crystal; symmetry; case; method; remark; E_vac − E_CBM [eV]
LiZnCl3; C2/m, monoclinic; 2D form, 1 monolayer; r2SCAN+D3(BJ); -; 2.77
rocksalt SrS; -; (001) face, t_film = 12.0 Å; AM05; -; 1.61
RbSnCl3; Amm2, orthorhombic; (010) face, t_film = 19.0 Å; PBEsol+D3; doubtful: the cells may differ in a second way, such as a distortion that only some of them made, so their differences needn't come from the stated change; 3.24
tetragonal LiYF4; -; (001) face, t_film = 8.0 Å; MGGAC; -; 1.23
Ba2Se3; Cmc21, orthorhombic; (010) face, t_film = 8.8 Å; r2SCAN; -; 3.57
ordered Zr0.5Ti0.5O2; P-421m, tetragonal; (100) face, t_film = 4.7 Å; LDA; -; 4.44
Mg2V2O7; C2/m, monoclinic; (110) face, t_film = 5.0 Å; r2SCAN+D3(BJ); -; 4.67
KGeF3; -; (100)-oriented film, ca. 14 Å thick, in the ordered crystal's own setting, outermost K sites occupied by Rb; HISS; -; 0.95